- MoC (#187), Y_Mo: PBEsol on r2SCAN geometries (remark: not checked against measurements) Y impurity formation energy, referenced to bulk Y and bulk Mo 3.52 eV
- interstitially incorporated Li in amorphous Ti37Al27C36, largest interstitial voids as initial sites, relaxed, arithmetic mean over sites: RPBE on r2SCAN geometries (remark: not checked against measurements; a learned potential made the glass; an estimate, as the glass settled further at some sites) heat of solution relative to bulk Li 0.25 eV
- VN (#187), La_V: PBEsol on r2SCAN geometries (remark: not checked against measurements) La impurity formation energy, referenced to bulk La and bulk V 7.45 eV
- Ta2AlC (#194), Sb_C: optB86b-vdW on r2SCAN geometries (remark: not checked against measurements) solution energy of Sb relative to bulk Sb and diamond 8.73 eV